Calculated properties

gas-phase addition Mo((CH3)3CN)2Cl2 + Si2H6 → Mo(SiH3NC(CH3)3)((CH3)3CN)(SiH3)Cl2 by transition-state theory with Eckart tunneling on ωB97M-V//ωB97X-D3(BJ) (remark: not checked against measurements; may be far slower at low pressure) => log₁₀ reaction probability per collision (100 °C, high-pressure limit) -21.5, log₁₀ reaction probability per collision (200 °C, high-pressure limit) -18.3, log₁₀ reaction probability per collision (300 °C, high-pressure limit) -16.2, log₁₀ reaction probability per collision (400 °C, high-pressure limit) -14.7
amorphous oxide with a metal composition of In:Ga:Zn = 4:1:1, In atom (with a share of the trapped electrons; neighbours O at 2.07, 2.22, 2.26 and 2.28 Å; nearest metal In at 2.83 Å; 1.9 Å from the defect) at an O vacancy holding one H (charge -1; as H on metal; the missing O was bonded to 3 In and 1 Zn; nearest metals In at 1.9 Å, Zn at 2.2 Å, In at 2.3 Å, In at 2.5 Å and Ga at 3.2 Å) by HSE06 on r²SCAN geometries (remark: such values missed their lab check, which had only other elements; a learned potential made the glass; it may ionize in a larger cell; metals trap two of the electrons, and in HSE06 such forms are almost never as stable as charge +1) => quadrupole coupling constant C_Q of ¹¹⁵In -372 MHz, EFG asymmetry parameter η 0.48
tetragonal (P42/nmc) phase of Hf₀.₇₅Zr₀.₂₅O₂ doped with La on 6.25% of cation sites, with 1.56% of the O sites vacant for charge compensation, fully relaxed Hf₂₃Zr₇La₂O₆₃ supercell, one special quasi-random structure by GGA-PBEsol (remark: not checked against measurements; the tetragonal cell is distorted, and is tetragonal only on average) => minimum pseudocubic lattice parameter 5.106 Å, intermediate pseudocubic lattice parameter 5.106 Å, longest pseudocubic lattice constant 5.180 Å
ZnS (F4̄3m), stretched along [111], otherwise unconstrained by GGA-PBEsol => σ_true (tension, ε = 1%) 1.22 GPa, σ_true (tension, ε = 2.5%) 3.02 GPa, σ_true (tension, ε = 5%) 5.94 GPa, σ_true (tension, ε = 7.5%) 8.69 GPa, σ_true (tension, ε = 10%) 11.1 GPa, σ_true (tension, ε = 12.5%) 12.8 GPa
gaseous TiCl4(thf), name: tetrachloro(tetrahydrofuran)titanium by G0W0@ωB97X-D3(BJ)//ωB97X-D3(BJ) (remark: not checked against measurements) => vertical ionization energy from occupied level 1 (counted from the HOMO, degenerate levels as one) 10.8 eV, vertical ionization energy from occupied level 2 (counted from the HOMO, degenerate levels as one) 11.1 eV, vertical ionization energy from occupied level 3 (counted from the HOMO, degenerate levels as one) 11.4 eV, vertical ionization energy from occupied level 4 (counted from the HOMO, degenerate levels as one) 11.4 eV, vertical ionization energy from occupied level 5 (counted from the HOMO, degenerate levels as one) 12.1 eV, vertical ionization energy from occupied level 6 (counted from the HOMO, degenerate levels as one) 12.5 eV
hydroxylated monoclinic HfO₂(1̄11) with terminal and bridging OH densities of 2.3 and 2.3 nm⁻² respectively, band of the antisymmetric C-F stretch of CF bonded to C and two F (the lower in wavenumber of 2 such; one mode per cell) at the reacting site after the step OH* + CF3COOH → O2CCF3* + H2O, 1.3 nm² supercell by GGA-PBEsol (remark: such values missed their lab check in r2SCAN+rVV10; the product may have lower forms) => wave number (harmonic) 1111 cm⁻¹
a-InGaZnO₄ (cooling rate 3 K/ps), Ga atom (neighbours O at 1.87, 1.91, 1.92 and 1.99 Å; H at 1.80 Å; nearest metal Zn at 2.84 Å; 1.8 Å from the defect) at interstitial H (charge -1; as H on metal; nearest metals Ga at 1.8 Å, In at 1.9 Å, Ga at 2.6 Å, In at 2.8 Å and Zn at 3.5 Å) by r²SCAN (remark: not checked against measurements; a learned potential made the glass; usually not the lowest form at this charge; includes a lasting rearrangement of the glass; without the cell's charged background, about 0.2 eV higher per unit of positive charge; with the core hole its sign may differ) => initial-state chemical shift of the Ga 1s binding energy from its mean in the defect-free film 0.05 eV, initial-state Ga 1s core-level binding energy shift relative to the same atom in the defect-free structure 0.14 eV
individual Sb atom on the (0001) surface of Mg by RPBE (remark: the same calculation in r2SCAN+rVV10 missed its lab check on barriers) => hopping barrier along the easiest diffusion direction 0.101 eV
3.1 O per nm² adsorbed on Ge(100)-(2×1) with both atoms of every dimer singly capped by Cl, reaction H2O(g) → O(surface) + H2(g), surface unit cell of 1.28 nm² by RPBE//r²SCAN+rVV10 (remark: r2SCAN+rVV10 missed its lab check on metals; a rebuilt layer, which a real surface needn't reach) => mean ΔE_rxn from zero up to this coverage 0.56 eV
α-Ga2O3 (R-3c) with Ge on 6.25% of the Ga sites (2.6×10²¹ cm⁻³), periodic array of neutral dopants, at the undoped r2SCAN lattice, no spin-orbit coupling by HSE06 on r²SCAN geometries (remark: this method missed its lab check) => height of the Fermi level above the valence band top 6.063 eV, optical effective mass of electrons m*_opt 0.491 m_e, Drude plasma frequency 2.70 eV
HfAl₂O₅ (amorphous), reaction Al-O + H2 → Al-H + H-O of one molecule with one Al-O bond, single reaction site chosen for low E_product, 1.73 Å bond, first shell of attacked Al: 4 O, of leaving O: 3 Al, θ at O = 116° and 125° relative to the bond by PBE0-D3(BJ) on r²SCAN+rVV10 geometries (remark: a learned potential made the glass; the attacked bond doesn't fully break) => calculated E_LUMO − E_HOMO at Γ for the TS cell 6.17 eV, calculated supercell band gap at Γ in the product state 6.15 eV
*BH₃ → *BH₂ + *H on Mo(110) predosed with iodine to 6.2 atoms nm⁻², 1.12 nm² surface supercell by harmonic transition-state theory on RPBE//rev-vdW-DF2 (remark: any barrier to entering the layer is left out) => log10 γ (reaction probability per gas-phase collision with the surface, no blocking by the layer, 300 °C) 0.0